Computed values

Crystal  Space group  System  Theory  Remark  Result
Mg6PtAg  I4/mmm  -  HSE06  -  frequency of the lowest Γ-point optical mode (negative values denote imaginary frequencies) 51.04 cm⁻¹
Gd2La2ON3  Pm  -  PBEsol  -  frequency of the lowest Γ-point optical mode (negative values denote imaginary frequencies) 94.27 cm⁻¹
Föppl-structure LiO  -  under biaxial strain of -1% in the (11-20) plane  PBEsol  -  frequency of the lowest Γ-point optical mode (negative values denote imaginary frequencies) 132.3 cm⁻¹; orientationally averaged electronic relative permittivity ε_r,∞ 3.177; static refractive index n(0) averaged over directions 1.782
Pb5S2SeTe2  C2/m  -  MACE-MPA-0 (machine-learned potential)  -  frequency of the lowest Γ-point optical mode (negative values denote imaginary frequencies) -25.54 cm⁻¹
CsGeTeS2  P1  -  optB88-vdW  -  frequency of the lowest Γ-point optical mode (negative values denote imaginary frequencies) 33.05 cm⁻¹
Mg2ZnO3  Immm  strained +1.2% in shear between [010] and [100]  PBEsol  -  frequency of the lowest Γ-point optical mode (negative values denote imaginary frequencies) 159.1 cm⁻¹; Tr(κ_L)/3 at 300 K 16.32 W/mK; isotopically pure lattice thermal conductivity κ_pure at 300 K, averaged over x, y and z 16.72 W/mK
RbNaZrF6  P312  -  r2SCAN  -  frequency of the lowest Γ-point optical mode (negative values denote imaginary frequencies) 60.02 cm⁻¹; orientationally averaged electronic relative permittivity ε_r,∞ 1.867; static refractive index n(0) averaged over directions 1.367; n_e − n_o -0.014
Lu2PdAg  P4/mmm  on the lattice of Y2PdAg  r2SCAN  -  frequency of the lowest Γ-point optical mode (negative values denote imaginary frequencies) 57.86 cm⁻¹
Cs2KRbAu2P2  Pm  at 2 GPa  r2SCAN  -  frequency of the lowest Γ-point optical mode (negative values denote imaginary frequencies) 42.33 cm⁻¹
ZrRuCoGa  F-43m  -  PBEsol  -  frequency of the lowest Γ-point optical mode (negative values denote imaginary frequencies) 193.4 cm⁻¹
K2SnSTe2  P3m1  -  PET-MAD-S 1.6 (machine-learned potential)  -  frequency of the lowest Γ-point optical mode (negative values denote imaginary frequencies) 41.65 cm⁻¹
ZnSbI  Cmcm  -  r2SCAN+D3(BJ)  doubtful: two programs disagree under rVV10  frequency of the lowest Γ-point optical mode (negative values denote imaginary frequencies) 26.25 cm⁻¹
Ga3SbN3As  P3m1  lattice parameters set to Ga3AlN3As values  r2SCAN  -  frequency of the lowest Γ-point optical mode (negative values denote imaginary frequencies) -74.57 cm⁻¹
ordered In0.8Al0.2As  R3m  -  PBEsol  -  frequency of the lowest Γ-point optical mode (negative values denote imaginary frequencies) 31.58 cm⁻¹; Tr(κ_L)/3 at 300 K 15.48 W/mK; phonon thermal conductivity perpendicular to the c-axis at 300 K 17.67 W/mK; isotopically pure lattice thermal conductivity κ_pure at 300 K, averaged over x, y and z 15.50 W/mK
PdCu4Bi  F-43m  -  HSE06  -  frequency of the lowest Γ-point optical mode (negative values denote imaginary frequencies) 61.08 cm⁻¹
Ca2CdTe3  P-3m1  on the lattice of Ca2MgTe3  r2SCAN+D4  -  frequency of the lowest Γ-point optical mode (negative values denote imaginary frequencies) 60.15 cm⁻¹; orientationally averaged electronic relative permittivity ε_r,∞ 7.354; static refractive index n(0) averaged over directions 2.712; n_e − n_o -0.039
ordered Mg0.25Cd0.75S  P-43m  (001) in-plane biaxial strain of -2.4%, no out-of-plane cell relaxation  HSE06  -  frequency of the lowest Γ-point optical mode (negative values denote imaginary frequencies) 51.54 cm⁻¹
AuZn5  P-62m  -  PET-OMat-S (machine-learned potential)  -  frequency of the lowest Γ-point optical mode (negative values denote imaginary frequencies) 52.20 cm⁻¹
BaGe2  P-3m1  -  rev-vdW-DF2  -  frequency of the lowest Γ-point optical mode (negative values denote imaginary frequencies) 101.3 cm⁻¹
ordered Mo0.75W0.25O3  Cm  (001) in-plane biaxial strain of +2.4%, no out-of-plane cell relaxation  PBEsol  -  frequency of the lowest Γ-point optical mode (negative values denote imaginary frequencies) 79.36 cm⁻¹; orientationally averaged electronic relative permittivity ε_r,∞ 5.383; static refractive index n(0) averaged over directions 2.320
CuGePTe  R3m  -  WC  -  frequency of the lowest Γ-point optical mode (negative values denote imaginary frequencies) 51.49 cm⁻¹
ZrPtAg  I4mm  lattice parameters set to TiPtAg values  HISS  -  frequency of the lowest Γ-point optical mode (negative values denote imaginary frequencies) 162.6 cm⁻¹
B20 MnSi  P213  +2.25% biaxial strain in the (001) plane  PBEsol  -  frequency of the lowest Γ-point optical mode (negative values denote imaginary frequencies) 201.1 cm⁻¹
TiNb2  Cmcm  -  PET-MAD-S 1.6 (machine-learned potential)  -  frequency of the lowest Γ-point optical mode (negative values denote imaginary frequencies) 60.86 cm⁻¹